Simulation summary

CoNiSi4 (space group Pmmn) by LAK => density of states within about 0.4 eV of the Fermi level 0.175 states/eV per atom
Ir₃NiSi₂ (space group P4̄m2) by r²SCAN-L => density of states within about 0.4 eV of the Fermi level 0.599 states/eV per atom
GeSi₅C₅Sn (space group Pmm2) by r²SCAN+rVV10 => density of states within about 0.4 eV of the Fermi level 0.120 states/eV per atom
C₁₂H₈Br₂AgN₄ (space group P1̄), in the unit cell of C₁₂H₈Br₂CuN₄ by vdW-DF-cx (remark: doubtful: a missing or small moment may come from starting with too little spin, or none) => density of states within about 0.4 eV of the Fermi level 0.104 states/eV per atom